Computed values

## CdS1−xSex (x = 0.364) [P6_3mc], random solid solution
r2SCAN+rVV10 results
mean nearest neighbour distances (Cd–S): 2.54 Å
mean nearest neighbour distances (Cd–Se): 2.63 Å

## RhAl1−xInx (x = 0.5) [Pm-3m], random solid solution
DFT (r2SCAN) results
mean nearest neighbour distances (Rh–Al): 2.64 Å
mean nearest neighbour distances (Rh–In): 2.74 Å

## HfxZr1−xSe2 (x = 0.259) [P-3m1], random solid solution
r2SCAN+rVV10 results
mean nearest neighbour distances (Hf–Se): 2.67 Å
mean nearest neighbour distances (Zr–Se): 2.69 Å

## (InxLa1−x)2O3 (x = 0.625) [Ia-3], random solid solution
DFT (r2SCAN) results
mean nearest neighbour distances (In–O): 2.22 Å
mean nearest neighbour distances (La–O): 2.41 Å

## Zr0.938V0.062O2 [P21/c], random alloy
DFT (r2SCAN) results
mean nearest neighbour distances (Zr–O): 2.16 Å
mean nearest neighbour distances (V–O): 2.09 Å

## Ba0.486Ca0.514F2 [Fm-3m], random alloy
DFT (r2SCAN) results
mean nearest neighbour distances (Ba–F): 2.63 Å
mean nearest neighbour distances (Ca–F): 2.43 Å

## NixMg1−xPdF6 (x = 0.75) [R-3], random solid solution
r2SCAN+U results
mean nearest neighbour distances (Ni–F): 1.99 Å
mean nearest neighbour distances (Mg–F): 1.99 Å

## Cu2CdSn0.333Ge0.667Se4 [I-42m], random alloy
DFT (r2SCAN) results
mean nearest neighbour distances (Sn–Se): 2.57 Å
mean nearest neighbour distances (Ge–Se): 2.41 Å

## Te1−xOx (x = 0.027) [P3_121], random solid solution
r2SCAN+rVV10 results
mean nearest neighbour distances (Te–Te): 2.85 Å
mean nearest neighbour distances (Te–O): 2.04 Å

## BaxSr1−xMoO4 (x = 0.75) [I4_1/a], random solid solution
DFT (r2SCAN) results
mean nearest neighbour distances (Ba–O): 2.75 Å
mean nearest neighbour distances (Sr–O): 2.65 Å

## ZrSe0.75S2.25 [P2_1/m], random solid solution
r2SCAN+rVV10 results
mean nearest neighbour distances (Zr–Se): 2.76 Å
mean nearest neighbour distances (Zr–S): 2.68 Å
mean nearest neighbour distances (Se–Se): 2.34 Å
mean nearest neighbour distances (Se–S): 2.21 Å
mean nearest neighbour distances (S–S): 2.07 Å

## MnxCo1−xPt3 (x = 0.75) [Pm-3m], random solid solution
DFT (r2SCAN) results
mean nearest neighbour distances (Mn–Pt): 2.76 Å
mean nearest neighbour distances (Co–Pt): 2.75 Å

## (YxLu1−x)2O3 (x = 0.896) [Ia-3], random solid solution
DFT (r2SCAN) results
mean nearest neighbour distances (Y–O): 2.28 Å
mean nearest neighbour distances (Lu–O): 2.25 Å

## Zn0.625Mg0.375Al2O4 [Fd-3m], random alloy
DFT (r2SCAN) results
mean nearest neighbour distances (Zn–O): 1.95 Å
mean nearest neighbour distances (Mg–O): 1.94 Å

## Ba2Ta3.5Nb11.5O32 [R-3], random solid solution
DFT (r2SCAN) results
mean nearest neighbour distances (Ta–O): 2.03 Å
mean nearest neighbour distances (Nb–O): 2.04 Å

## (LaxDy1−x)2O3 (x = 0.75) [Ia-3], random solid solution
DFT (r2SCAN) results
mean nearest neighbour distances (La–O): 2.44 Å
mean nearest neighbour distances (Dy–O): 2.32 Å

## GdTixMn1−xO3 (x = 0.5) [Pnma], random solid solution
r2SCAN+U results
mean nearest neighbour distances (Ti–O): 1.99 Å
mean nearest neighbour distances (Mn–O): 2.15 Å

## Cu2ZnSi0.25Sn0.75S4 [Pmn21], random alloy
DFT (r2SCAN) results
mean nearest neighbour distances (Si–S): 2.17 Å
mean nearest neighbour distances (Sn–S): 2.43 Å

## YTi0.125V0.875O3 [Pnma], random alloy
r2SCAN+U results
mean nearest neighbour distances (Ti–O): 1.97 Å
mean nearest neighbour distances (V–O): 2.03 Å

## CaVxRh1−xO3 (x = 0.25) [Pnma], random solid solution
r2SCAN+U results
mean nearest neighbour distances (V–O): 1.90 Å
mean nearest neighbour distances (Rh–O): 2.01 Å

## V0.75Cr0.25B2 [P6/mmm], random alloy
DFT (r2SCAN) results
mean nearest neighbour distances (V–B): 2.30 Å
mean nearest neighbour distances (Cr–B): 2.29 Å

## VxTi1−xTe2 (x = 0.762) [C2/m], random solid solution
r2SCAN+rVV10 results
mean nearest neighbour distances (V–Te): 2.72 Å
mean nearest neighbour distances (Ti–Te): 2.75 Å

## Hf0.233Zn0.767Rh [Pm-3m], random alloy
DFT (r2SCAN) results
mean nearest neighbour distances (Hf–Rh): 2.68 Å
mean nearest neighbour distances (Zn–Rh): 2.63 Å

## Ni0.25Co0.75TiO3 [R-3], random alloy
r2SCAN+U results
mean nearest neighbour distances (Ni–O): 2.09 Å
mean nearest neighbour distances (Co–O): 2.11 Å